With PBEsol0, we obtain for ordered Ba0.5Sr0.5ZrO3 [Pmm2, #25] (+1.5% [001] uniaxial strain) a theoretical Eg (direct) of 5.938 eV.